Calculated properties

CdF6Mg3O2 (space group #148) by r²SCAN+rVV10 => average volume per atom 10.6 A^3/atom
Sc6Nb3C8 (space group P1) by DFT-r2SCAN (remark: the magnetic order is undecided) => maximum on-site magnetic moment 0.06 μB, magnetic polarization J 0.05 T, abs((N_↑ − N_↓)/(N_↑ + N_↓)) at E_F 58 %